rev-vdW-DF2//r²SCAN+rVV10 run on (benzene)(1,3-cyclohexadiene)ruthenium adsorbed on bare Cu2O(111), adsorbed as the whole molecule, 0.81 per square nanometre (remark: not checked against measurements; partly dissociated, with a bond stretched by over 18%; the surface is metastable, as it has a lower form) finished: adsorption energy, defined as E(adsorbate/surface) − E(surface) − E(free adsorbate) = -1.63 eV
DFT-HSE06 run on diamond cubic Si, pair made of substitutional Au and interstitial Mn (Au_Si–Mnᵢ), charge state 0, S = 2, approximately Cs symmetry (remark: sensitive to the k-mesh) finished: spin population summed over all Au atoms = -0.12 electrons, spin population summed over all Mn atoms = 4.13 electrons, spin population summed over all Si atoms = -0.01 electrons